DFT results

r2SCAN meta-GGA gives cubic nickel monoaluminide (space group Pm-3m, No. 221) (under [210] uniaxial tensile stress) a distance between the Ni-Ni neighbours that the load stretches most (at 0% tensile strain) of 2.860 Å, a distance between the Ni-Ni neighbours that the load stretches most (at 1% tensile strain) of 2.891 Å, a distance between the Ni-Ni neighbours that the load stretches most (at 2.5% tensile strain) of 2.939 Å, a distance between the Ni-Ni neighbours that the load stretches most (at 5% tensile strain) of 3.022 Å, a distance between the Ni-Ni neighbours that the load stretches most (at 7.5% tensile strain) of 3.108 Å and a distance between the Ni-Ni neighbours that the load stretches most (at 10% tensile strain) of 3.195 Å.